First-principles data

When rhombohedral CdCuSe2 [R3m] is calculated with DFT-PBEsol, the average DOS within approximately ±0.4 eV of the Fermi level is 0.555 states/eV per atom.

When the (001) surface of Ta2TiC3 [Immm] (9.4 Å film) is calculated with DFT-PBE, the work function is 4.1 eV.

When the (001) surface of ScAu2 [I4/mmm] (13.2 Å film) is calculated with WC (remark: doubtful: it includes the strain energy of another functional's geometry), the surface energy is 2.0 J/m2.

When monoclinic ordered Ga0.5In0.5As0.25P0.25Sb0.5 [Pm] is calculated with MS2, the calculated energy gap is 0.0 eV.